{"compound": "TiNbAl6", "space_group": "P4/mmm", "system": "Cd_Al (next to 8 Al and 4 Nb), site fraction 1/24", "method": "DFT (PBEsol)", "density of electronic states g(E) within roughly 0.4 eV on either side of the Fermi level [states/eV per atom]": 0.371}